Computed values

r²SCAN+rVV10 run on P4/nmm SnO(001) on I-43d Bi4Si3O12(100) finished: shortest distance across = 2.03 Å
r²SCAN+rVV10 run on cadmium telluride (110) on top of indium(I) iodide (010), lattice match 2 finished: work of separation = 0.228 J/m², shortest distance across = 3.16 Å, interface dipole = 0.233 eV
r²SCAN+rVV10 run on potassium fluoride (100) on top of cubic lanthanum aluminate (100) finished: work of separation = 1.81 J/m², shortest distance across = 1.90 Å, interface dipole = -3.10 eV
HSE06+SOC run on In0.375Al0.625P0.9375Sb0.0625/Hg0.3125Zn0.6875S0.4375Te0.5625 on In0.3125Ga0.6875As(110) (remark: this method failed a lab check: barrier for electrons) finished: electron barrier from the first layer into the second = -0.400 eV
r²SCAN+rVV10 run on titanium nitride (100)/1L-MoSSe (S side down) junction finished: unrelaxed work of separation = 0.789 J/m², spacing = 2.89 Å, work function of the contact = 2.87 eV, change of vacuum level on adding the sheet = 0.975 eV
r²SCAN+rVV10 run on YGe(111) on top of zinc chloride (100) (remark: this method failed a lab check: work of separation) finished: work of separation = 1.14 J/m²
r²SCAN+rVV10 run on P42/mnm MgF2(100) on Pm-3m LaAlO3(110), fit 2 finished: work of separation = 1.86 J/m², shortest distance across = 1.93 Å, interface dipole = 0.713 eV
r²SCAN+rVV10 run on Fm-3m PbF2(110) on F-43m CdS(110) finished: work of separation = 0.682 J/m², shortest distance across = 2.23 Å, interface dipole = -1.11 eV